{"compound": "face-centered cubic zirconium", "system": "substitutional Ti dopant, 1 in 27", "method": "DFT-r2SCAN", "energy of substitution [eV]": 0.3}
{"compound": "S2Te4Zr3", "space_group": "P3m1", "system": "Bi replacing Zr (site 2 of 3), 1 in 12", "method": "r²SCAN+D3(BJ)", "energy of substitution [eV]": 3.7}
{"compound": "C5Ti2WZr2", "space_group": "R-3m", "system": "P replacing C (next to 6 Ti), 1 in 20", "method": "OFR2", "remark": "doubtful: it includes the strain energy of another functional's geometry", "energy of substitution [eV]": 0.5}
{"compound": "Ca4Ag2ZnGa", "space_group": "R-3m", "system": "Au substituting for Ag, 1 in 8", "method": "vdW-DF3-opt1", "remark": "doubtful: it includes the strain energy of another functional's geometry", "energy of substitution [eV]": -1.0}
{"compound": "paraelectric antimony sulphoiodide", "system": "Hg replacing Sb, 1 in 8", "method": "rVV10", "energy of substitution [eV]": 1.9}
{"compound": "Ca3Ge4Mg4", "space_group": "C2/m", "system": "Al replacing Ge (6-fold site), 1 in 12", "method": "DFT-PBEsol", "energy of substitution [eV]": 1.2}
{"compound": "Mn5Si3-type Zr5Si3", "space_group": "P63/mcm", "system": "Ca substituting for Zr (15-fold site), 1 in 20", "method": "DFT-PBEsol", "energy of substitution [eV]": 1.4}
{"compound": "alpha-diplatinum silicide", "system": "Cd replacing Si, 1 in 8", "method": "optB86b-vdW", "remark": "doubtful: it includes the strain energy of another functional's geometry", "energy of substitution [eV]": 2.4}
{"compound": "KFeSe2", "space_group": "C2/c", "system": "Mn substituting for Fe, 1 in 8", "method": "DFT-r2SCAN", "energy of substitution [eV]": -0.4}
{"compound": "MgCdSi2P4", "space_group": "I-4", "system": "B substituting for Si (site 1 of 2), 1 in 8", "method": "MACE-MPA-0 (machine-learned potential)", "energy of substitution [eV]": 1.2}
{"compound": "Fe2PdRh", "space_group": "P4/mmm", "system": "Li replacing Pd, 1 in 8", "method": "DFT-PBEsol", "energy of substitution [eV]": 0.6}
{"compound": "tetradymite-type Sb2SeTe2", "space_group": "R-3m", "system": "Lu substituting for Sb, 1 in 14", "method": "r²SCAN+rVV10", "remark": "doubtful: it includes the strain energy of another functional's geometry", "energy of substitution [eV]": -3.9}
{"compound": "BRu2Si2Y2", "space_group": "C2/m", "system": "C replacing B, 1 in 4", "method": "DFT-r2SCAN", "energy of substitution [eV]": 0.2}
{"compound": "full-Heusler Fe2MnSi", "system": "Au replacing Fe, 1 in 16", "method": "DFT-PBEsol", "energy of substitution [eV]": 2.2}
{"compound": "Cu2ZnGaTe4", "space_group": "I-42m", "system": "In substituting for Zn, 1 in 4", "method": "r²SCAN+rVV10", "energy of substitution [eV]": -0.2}
{"compound": "Ni2TaTe3", "system": "Co replacing Ni (9-fold site) in a sheet, 1 in 12", "method": "DFT-r2SCAN", "energy of substitution [eV]": 0.6}
{"compound": "BaSi2", "space_group": "P6/mmm", "system": "Fe substituting for Si, 1 in 24", "method": "DFT-r2SCAN", "energy of substitution [eV]": -0.1}
{"compound": "C2N2TaTi3", "space_group": "R-3m", "system": "vanadium replacing Ta, 1 in 4", "method": "MS-PBEl", "remark": "doubtful: it includes the strain energy of another functional's geometry", "energy of substitution [eV]": 0.3}
{"compound": "InGa3Te3Se", "space_group": "P3m1", "system": "Ge substituting for Ga (site 1 of 3), 1 in 12", "method": "DFT (LDA)", "remark": "doubtful: it includes the strain energy of another functional's geometry", "energy of substitution [eV]": 1.1}
{"compound": "As2C2MnTi3", "space_group": "P3m1", "system": "N replacing C (next to 3 Mn and 3 Ti), 1 in 8", "method": "DFT-r2SCAN", "energy of substitution [eV]": -1.4}
{"compound": "Ag2BaSe2SiTe2", "space_group": "C2", "system": "As replacing Se, 1 in 8", "method": "DFT-HSE06", "remark": "doubtful: it includes the strain energy of another functional's geometry", "energy of substitution [eV]": 1.6}
{"compound": "L12 Pt3Sn", "space_group": "Pm-3m", "system": "Lu replacing Sn, 1 in 8", "method": "TM", "remark": "doubtful: it includes the strain energy of another functional's geometry", "energy of substitution [eV]": -2.1}
{"compound": "Cd4Se6Si", "space_group": "Cc", "system": "Al replacing Si, 1 in 4", "method": "DFT (LDA)", "remark": "doubtful: it includes the strain energy of another functional's geometry", "energy of substitution [eV]": 0.2}
{"compound": "Sb2VZr6", "space_group": "P31m", "system": "Si replacing Sb, 1 in 6", "method": "PET-OMAD-S (machine-learned potential)", "energy of substitution [eV]": 0.1}
{"compound": "CuGa2Ta", "space_group": "P4/mmm", "system": "Hf replacing Ta, 1 in 8", "method": "vdW-DF3-opt2", "remark": "doubtful: it includes the strain energy of another functional's geometry", "energy of substitution [eV]": -1.0}
{"compound": "InGa7P5As3", "space_group": "Pm", "system": "C substituting for P (site 1 of 5), 1 in 10", "method": "DFT-PBEsol", "energy of substitution [eV]": 2.9}
{"compound": "RbIO3 (rubidium iodate)", "space_group": "Pmn21", "system": "P replacing O (2-fold site), 1 in 24", "method": "DFT-r2SCAN", "energy of substitution [eV]": 4.7}
{"compound": "LaP2 (lanthanum diphosphide)", "space_group": "Cc", "system": "Ba replacing La (site 3 of 4), 1 in 8", "method": "vdW-DF2", "remark": "doubtful: it includes the strain energy of another functional's geometry", "energy of substitution [eV]": 1.3}
{"compound": "Cd4Mg3S6Se", "space_group": "Cm", "system": "Au replacing Cd (site 1 of 4), 1 in 8", "method": "DFT-r2SCAN", "energy of substitution [eV]": 2.5}
{"compound": "Mo", "space_group": "Im-3m", "system": "Na substituting for Mo, 1 in 32", "method": "BEEF-vdW", "remark": "doubtful", "energy of substitution [eV]": 3.1}
{"compound": "Al6N5P", "space_group": "P31m", "system": "C replacing P, 1 in 6", "method": "DFT-HSE06", "energy of substitution [eV]": 2.3}
{"compound": "Ca3MgSr", "space_group": "Pm-3m", "system": "In replacing Mg, 1 in 6", "method": "MS0", "remark": "doubtful: it includes the strain energy of another functional's geometry", "energy of substitution [eV]": -1.1}